{"compound": "wurtzite CdS", "space_group": "P63mc", "lab value": "thermal conductivity 20 W/(m K) (300 K, approximate), thermal conductivity 14 W/(m K) (greenockite, in the basal plane), thermal conductivity 20 W/(m K) (along c, 300 K)", "method": "GGA-PBEsol", "mean lattice thermal conductivity at 300 K [W/(m K)]": 14.64, "lattice thermal conductivity across the c axis at 300 K [W/(m K)]": 14.52, "lattice thermal conductivity along the c axis at 300 K [W/(m K)]": 14.87, "mean lattice thermal conductivity at 300 K with a single isotope of each element [W/(m K)]": 15.41}
{"compound": "Si₃GeSn₂", "space_group": "I4̄m2", "system": "+1% biaxial strain parallel to (001)", "method": "PET-OMat-S (machine-learned potential)", "mean lattice thermal conductivity at 300 K [W/(m K)]": 42.83, "lattice thermal conductivity across the c axis at 300 K [W/(m K)]": 48.17, "mean lattice thermal conductivity at 300 K with a single isotope of each element [W/(m K)]": 53.07}